First-principles data

At the SOGGA level, a PtPb2(100) slab [I4/mcm] (7.0 Å thick film) shows a calculated band-gap energy of 0.00 eV. According to DFT (LDA), a Cd4ZnSeTe4(010) slab [Cm] (8.9 Å thick film) (remark: doubtful: it includes the strain energy of another functional's geometry) has a surface energy per unit area of 0.42 J m-2. According to DFT-r2SCAN, a Pb2CdSeTe2(11-20) slab [P3m1] (6.6 Å thick film) has a conduction band minimum below the vacuum level of 4.12 eV. At the WC level, a lithium substitutional on titanium (Li_Ti) (6-fold site) in alpha-Ti3C2Si (16.7% Li-doped) shows an average DOS within approximately ±0.4 eV of the Fermi level of 0.335 states/eV per atom. At the DFT-PBEsol level, the (010) surface of MoCS [Cmc21] (10.1 Å film) shows an electron work function of 4.69 eV. According to PET-OMat-S (machine-learned potential), Au2Sb [P63/mmc] has an E_form of 0.00 eV atom⁻¹. At the mBEEF level, Sc3O [P6322] shows an average DOS within approximately ±0.4 eV of the Fermi level of 1.151 states/eV per atom. According to DFT-r2SCAN, a copper substitutional on iridium (Cu_Ir) (site 3 of 3) in WIr2Co [Amm2] (1 out of 16) has an average DOS within approximately ±0.4 eV of the Fermi level of 0.530 states/eV per atom, a spin polarisation of the electronic states near the Fermi level of 2.21 % and a largest atomic spin magnetic moment of 1.374 μ_B. At the GAM level, a neutral Pt vacancy (next to 4 Ni and 8 Pt) in FePt2Ni [P4mm] (32-atom cell, from the pure elements) (remark: doubtful: it includes the strain energy of another functional's geometry) shows an E_form of 1.46 eV. According to r2SCAN+rVV10+SOC, the neutral selenium vacancy (V_Se) (site 5 of 5) in Ga8TeSe5S2 [P3m1] (48-atom host supercell, chemical potentials taken from the elemental phases) (remark: doubtful: it includes the strain energy of another functional's geometry) has an E_form of 3.23 eV. According to HISS, Li substituting for Hf in AlB2-type HfB2 [P6/mmm] (1 in 8) has an average DOS within approximately ±0.4 eV of the Fermi level of 0.106 states/eV per atom. At the DFT-r2SCAN level, the neutral magnesium vacancy (V_Mg) (site 6 of 7) in Mg14GaSn [Amm2] (32-atom host supercell, chemical potentials taken from the elemental phases) shows an E_form of 0.52 eV. According to DFT-PBEsol, a neutral As vacancy (site 1 of 3) in Ga4BAs3Sb2 [R3m] (40-atom cell, from the pure elements) (remark: doubtful) has an E_form of 1.78 eV. According to DFT-PBEsol, the (11-20) surface of InAl3As3Sb [P3m1] (6.2 Å film) has a calculated band-gap energy of 0.68 eV. According to DFT-r2SCAN, the neutral selenium vacancy (V_Se) in Li2RaGeSe4 [I-42m] (32-atom host supercell, chemical potentials taken from the elemental phases) has an E_form of 2.20 eV. According to DFT-HSE06, a tantalum substitutional on hafnium (Ta_Hf) in tetragonal perovskite SrHfO3 (25% Ta-doped) (remark: doubtful: the k-mesh, or the interpolation on it, may be too coarse) has a total magnetization of the cell of 0.000 μ_B and a largest atomic spin magnetic moment of 0.000 μ_B. At the PET-OMAD-S (machine-learned potential) level, a neutral Au vacancy (site 1 of 2) in Sr2Au6AgZn [C2/m] (30-atom cell, from the pure elements) shows an E_form of 0.56 eV. At the WC level, a K3F2Br(100) slab [Immm] (10.7 Å thick film) shows a surface energy per unit area of 0.34 J m-2. At the HSE12 level, Rb5Cl4I [C2/m] shows a calculated band-gap energy of 5.30 eV. At the r2SCAN+D3(BJ) level, a two-dimensional (2D) nanosheet of InGa2Te3 [Cm] (1-layer) shows an E_form of -0.35 eV atom⁻¹. At the DFT-PBEsol level, a neutral interstitial fluorine atom (F_i) in Cd3HgZn3S7 [R3m] (42-atom host supercell, chemical potentials taken from the elemental phases) shows an E_form of -1.64 eV. According to DFT-PBEsol, a barite-type BaCrO4(100) slab (13.5 Å thick film) has a surface energy per unit area of 0.47 J m-2. According to DFT-HSE06, a neutral interstitial oxygen atom (O_i) in NaBe4As3 [R-3m] (32-atom host supercell, chemical potentials taken from the elemental phases) (remark: doubtful: it includes the strain energy of another functional's geometry) has an E_form of -2.11 eV. At the BLYP level, Cu3V2O8 [P21/c] (remark: not the ground state; doubtful: the moment doesn't fit the electron count, so bands are partly filled on this k-mesh) shows a largest atomic spin magnetic moment of 0.499 μ_B.